DFT results

Calculations on a neutral Sc vacancy (next to 2 B, 2 Br and 2 Cl) in B1 Br1 Cl4 Sc4 (C2/m) (30-atom cell) with DFT (r2SCAN) yield an avg. 1NN radial relaxation around the defect (+ outward, − inward) of 0.098 Å and a maximum change in position of a host atom of 0.154 Å.